[DFT-r2SCAN] orthorhombic GaRu6Zr5 (space group Immm): ωp = 3.64 eV, RMS Fermi velocity = 6.36 ×10⁵ m/s, ρ0λ product = 24.7 ×10⁻¹⁶ Ω m², lowest plasma frequency ωp = 3.39 eV, maximum plasma frequency = 3.90 eV, ρλ along the most favorable axis = 21.5 ×10⁻¹⁶ Ω m²
[DFT-r2SCAN] hexagonal Ga3ZnLa3Ge2 (space group P-62m): ωp = 2.10 eV, RMS Fermi velocity = 3.81 ×10⁵ m/s, ρ0λ product = 46.3 ×10⁻¹⁶ Ω m², lowest plasma frequency ωp = 1.93 eV, maximum plasma frequency = 2.18 eV, ρλ along the most favorable axis = 43.5 ×10⁻¹⁶ Ω m²
[DFT-r2SCAN] hexagonal Cu2Sr (space group P6/mmm): ωp = 5.26 eV, RMS Fermi velocity = 8.02 ×10⁵ m/s, ρ0λ product = 14.7 ×10⁻¹⁶ Ω m², lowest plasma frequency ωp = 4.31 eV, maximum plasma frequency = 5.68 eV, ρλ along the most favorable axis = 12.8 ×10⁻¹⁶ Ω m²
[DFT-r2SCAN] tetragonal W3Nb2 (space group I4/mmm): ωp = 7.06 eV, RMS Fermi velocity = 8.19 ×10⁵ m/s, ρ0λ product = 8.54 ×10⁻¹⁶ Ω m², lowest plasma frequency ωp = 6.31 eV, maximum plasma frequency = 7.40 eV, ρλ along the most favorable axis = 7.73 ×10⁻¹⁶ Ω m²